Task: estimate the HSE06 (relaxed in HSE06) result for N on O's site in amorphous InGaZnO4 (at an O site originally bonded to Zn at 1.97 Å, In at 2.06 Å, In at 2.20 Å, In at 2.21 Å) (remark: a learned potential made the glass; not checked against measurements, and a related check on crystals missed; one site in one model).
Answer: (+/0) defect level below the bottom of the conduction band 1.71 eV, (0/-) defect level below the bottom of the conduction band 1.18 eV, (+/-) defect level above the top of the valence band 0.95 eV, (+/0) defect level above the top of the valence band 0.68 eV and (0/-) defect level above the top of the valence band 1.22 eV